First-principles data

Task: estimate the PET-MAD-S 1.6 (machine-learned potential) result for LiOsO3 (lithium osmate) (#167) (+3% (10-10) biaxial strain).
Answer: V/N 10.1 Å3/atom